nordenskiöldine (CaSn(BO3)2) by HSE06 → computed lowest direct bandgap 6.29 eV, computed band gap with SOC 5.91 eV, mass density 4.16 g/cc, decomposition energy (negative if stable) -13 meV/atom; vs observed: density 4.22 g/cm³ (nordenskioldine, dolomite type, calculated from cell, X-ray)
In4PbBi3 (I4/mcm, no. 140), (0 0 1) surface by r2SCAN+rVV10 → surface energy per unit area 0.53 J/m^2
CsCl-type LiMg by r2SCAN → magnetic moment 0.00 Bohr magnetons per atom
Ca2HfO4 (Pbam, no. 55) by r2SCAN+rVV10 → incompressibility 140 GPa